Computed values

bare MgO (100) substrate, surface Mg atom (bonded to 5 O, and to N of the adsorbate; 0.1 Å above the adsorbate-free surface's top heavy atom) beside intact adsorbed HNMe2, adsorbate coverage of 0.71 per nm² by HSE06 ΔSCF on r²SCAN+rVV10 geometries (remark: its calibration, in a metal, may not carry over) -> Mg 2p3/2 core ionization energy (relative to the vacuum level of the surface with no adsorbate, calibrated using one experimental peak) 53.56 eV